cubic I1 Na3 S1 in Pm-3m / PET-OMAD-S (machine-learned potential) / incompressibility 20 GPa
orthorhombic Co2 Fe1 Mn1 in Imm2 / MEAM (force field) / incompressibility 192 GPa
cubic Hg3 Li4 Mg1 in Im-3m / r²SCAN / incompressibility 35 GPa
monoclinic Ga1 In3 Se4 in Pm / SevenNet-0+D3(BJ) (machine-learned potential) / incompressibility 32 GPa